r2SCAN+rVV10 run on F-43m GaAs(110) with a P4/nmm BaHCl(001) overlayer finished: W_sep = 0.20 J/m^2, shortest interfacial contact distance = 3.34 angstrom, interface dipole (ID) = 0.00 eV
r2SCAN+rVV10 run on R-3c Al2O3(01-12) with a Pm-3m SrMnO3(111) overlayer finished: W_sep = 1.92 J/m^2, shortest interfacial contact distance = 1.71 angstrom, interface dipole (ID) = -1.61 eV
r2SCAN+rVV10 run on Sn(100) on Mo-ended MoB2(0001) (rhombohedral MoB2 structure) finished: W_sep = 3.19 J/m^2, work of adhesion (lesser of the work of separation and twice the metal surface energy) = 1.19 J/m^2, Young's contact angle = 0 deg, interfacial distance = 2.29 angstrom
r2SCAN+rVV10 run on P63/mmc BN(0001) with a Fm-3m LaMg3(111) overlayer (remark: this method failed a lab check: work of separation) finished: W_sep = 0.43 J/m^2
r2SCAN+rVV10 run on P-4m2 AlGaAs2(100) [zincblende (110)] with a Pm-3m BaSnO3(110) overlayer finished: W_sep = 1.94 J/m^2, shortest interfacial contact distance = 1.80 angstrom, interface dipole (ID) = -0.97 eV
r2SCAN+rVV10 run on I4/mmm Mn3Ga(001) on P21/m HfTe3(001) finished: W_sep = 1.72 J/m^2, shortest interfacial contact distance = 2.65 angstrom, ΔΦ (Mn3Ga relative to HfTe3) = -0.74 eV
r2SCAN+rVV10 run on I-42d AgAlS2(101) with an I-42d MgGeAs2(001) overlayer finished: W_sep = 1.05 J/m^2, shortest interfacial contact distance = 2.32 angstrom, interface dipole (ID) = 0.00 eV
r2SCAN+rVV10 run on R-3m Sb2Te3(0001) with a P3121 Te(10-10) overlayer finished: W_sep = 0.25 J/m^2, shortest interfacial contact distance = 3.41 angstrom, interface dipole (ID) = 0.04 eV